First-principles data

## rhombohedral ordered Cd0.5Zn0.5Se0.5Te0.5 (R3m, rhombohedral), (10-10)-plane biaxial strain: -0.8%
Stillinger-Weber (force field) results
average volume per atom: 28 A^3/atom

## trigonal K4SeSO6 (P3m1, trigonal), (0001) biaxial strain, ε∥ = -3%, ε⊥ = 0
HSE06+BSE results
lowest direct exciton binding energy: 2.028 eV
lowest dipole-allowed exciton energy: 4.242 eV
refractive index at 589 nm including excitonic effects: 1.746